BaSrGe<sub>3</sub>(001) surface (Cmcm), 4.2 Å thick film; HSE06; density of electronic states g(E) within roughly 0.2 eV on either side of the Fermi level 0.456 states/eV per atom
SrPdCuAsSb(100) surface (P4/nmm), 9.0 Å thick film; PBEsol (remark: doubtful); density of electronic states g(E) within roughly 0.2 eV on either side of the Fermi level 0.380 states/eV per atom
SrMg<sub>2</sub>Rh (R3m); HSE06; density of electronic states g(E) within roughly 0.2 eV on either side of the Fermi level 0.387 states/eV per atom; average Fermi velocity 6.580 10⁵ m/s
W2Mo (I4/mmm), (110) surface, 11.1 Å film; r²SCAN+SOC; density of electronic states g(E) within roughly 0.2 eV on either side of the Fermi level 0.690 states/eV per atom
hexagonal YSi<sub>2</sub>(10-11) surface, 10.4 Å thick film; MS-PBEl; density of electronic states g(E) within roughly 0.2 eV on either side of the Fermi level 0.425 states/eV per atom
ZrNb<sub>2</sub>N(100) surface (P4/nmm), 9.8 Å thick film; r²SCAN+SOC; density of electronic states g(E) within roughly 0.2 eV on either side of the Fermi level 0.786 states/eV per atom
Sc<sub>2</sub>ZrIn, (100) film, ~13 Å slab cut parallel to the {110} planes of the tetragonal parent structure; HISS; density of electronic states g(E) within roughly 0.2 eV on either side of the Fermi level 1.193 states/eV per atom
FeIn<sub>2</sub>Se<sub>4</sub>(101) surface (I-42m), 5.1 Å thick film; LDA; density of electronic states g(E) within roughly 0.2 eV on either side of the Fermi level 0.793 states/eV per atom; spin polarization near the Fermi level -99.99 %; max. atomic spin moment m<sub>s</sub> 3.359 μB
BaMgZn<sub>2</sub>Ga<sub>2</sub> (P-3m1); HSE06; density of electronic states g(E) within roughly 0.2 eV on either side of the Fermi level 0.377 states/eV per atom
Ca<sub>3</sub>In<sub>3</sub>Sn<sub>2</sub>(010) surface (Cmcm), 11.6 Å thick film; HISS; density of electronic states g(E) within roughly 0.2 eV on either side of the Fermi level 0.317 states/eV per atom
TaCuZn<sub>2</sub>(110) surface (P4mm), 5.9 Å thick film; r²SCAN+D3(BJ); density of electronic states g(E) within roughly 0.2 eV on either side of the Fermi level 0.430 states/eV per atom
Sc<sub>4</sub>PdIn<sub>3</sub> (P4/mmm); PBEsol; density of electronic states g(E) within roughly 0.2 eV on either side of the Fermi level 0.714 states/eV per atom
TaSi<sub>2</sub>C<sub>3</sub>(010) surface (Cmc2<sub>1</sub>), 8.5 Å thick film; r²SCAN+rVV10; density of electronic states g(E) within roughly 0.2 eV on either side of the Fermi level 0.411 states/eV per atom
Ti5Ru6As (Immm), (001) surface, 12.9 Å film; r2SCAN; density of electronic states g(E) within roughly 0.2 eV on either side of the Fermi level 0.591 states/eV per atom
Pd5Ag4 (I4/mmm), (100) surface, 8.4 Å film; HSE06; density of electronic states g(E) within roughly 0.2 eV on either side of the Fermi level 0.435 states/eV per atom
MnTe<sub>2</sub> (P-3m1); rVV10+SOC; density of electronic states g(E) within roughly 0.2 eV on either side of the Fermi level 0.571 states/eV per atom; max. atomic spin moment m<sub>s</sub> 3.247 μB; maximum absolute local orbital moment 0.076 μB; vs experimental value: MnTe2 (cubic, Pa-3): ordered moment = 5 μB (for Mn, 4.2 K)
NbGa (I4<sub>1</sub>/amd); TM; density of electronic states g(E) within roughly 0.2 eV on either side of the Fermi level 0.291 states/eV per atom
NiGe<sub>2</sub>(311) surface (Fm-3m), 8.5 Å thick film; GAM; density of electronic states g(E) within roughly 0.2 eV on either side of the Fermi level 0.415 states/eV per atom
Ag<sub>3</sub>Sn, (0001) film, thickness ≈ 7 Å, Bi substituted for the outermost Sn; PBEsol+D3 (remark: doubtful); density of electronic states g(E) within roughly 0.2 eV on either side of the Fermi level 0.321 states/eV per atom
Bi (P6<sub>3</sub>/mmc); PBEsol (remark: doubtful); density of electronic states g(E) within roughly 0.2 eV on either side of the Fermi level 0.427 states/eV per atom; average Fermi velocity 3.046 10⁵ m/s
Ca<sub>2</sub>ScO<sub>3</sub>, (001) film, thickness ≈ 10 Å, indexed as {110} in the underlying cubic cell, Mg substituted for the outermost Ca; r2SCAN; density of electronic states g(E) within roughly 0.2 eV on either side of the Fermi level 0.252 states/eV per atom
HfTiMoNi (P4mm), (110) surface, 6.7 Å film; HSE06; density of electronic states g(E) within roughly 0.2 eV on either side of the Fermi level 0.675 states/eV per atom
MoNi<sub>2</sub>Cu(110) surface (P4/mmm), 5.5 Å thick film; LDA (remark: doubtful); density of electronic states g(E) within roughly 0.2 eV on either side of the Fermi level 0.720 states/eV per atom
HfN(10-10) surface (P6<sub>3</sub>/mmc), 8.1 Å thick film; rev-vdW-DF2; density of electronic states g(E) within roughly 0.2 eV on either side of the Fermi level 0.350 states/eV per atom